DFT results

| compound | system | functional | DOS within ~0.2 eV of EF [states/eV per atom] |
|---|---|---|---|
| TiPdIn | (10-10) slab, ca. 8 Å thick, outermost indium exchanged for zinc | optB88-vdW | 1.324 |